Task: estimate the r²SCAN result for the Va$_{\mathrm{O}}$–Sn$_{\mathrm{Ga}}$ center in ZnGaInO$_4$ (No. 10) (cation-ordered structure, O site coordinated by 2 Ga + 2 Zn (mean distance 1.99 Å), total magnetic moment 1 μB for q = +2 and 0 μB for q = +1) (remark: one charge is never the lowest (negative U); the pair isn't bound at some charges; such barriers missed their lab check, and real ones can be far lower).
Answer: classical electron-capture energy barrier from the crossing of the configuration-coordinate curves, initial charge +2 0.17 eV and classical hole-capture energy barrier from the crossing of the configuration-coordinate curves, initial charge +1 0.15 eV